{"compound": "Cu2O", "space_group": "Cmcm", "method": "HSEsol", "calculated Eg (direct) [eV]": 2.379, "experiment": "Cu2O (Pn-3m): band gap = 2.2 eV (direct)"}